Simulation summary

When a (10-10)-oriented surface of trigonal ScHf2N3 [P-3m1] (8.2 Å film) is calculated with r²SCAN, the work function φ is 4.13 eV.